Simulation summary

Calculations on Be4BO4N in R3m with HSEsol yield a calculated energy band gap of 8.32 eV.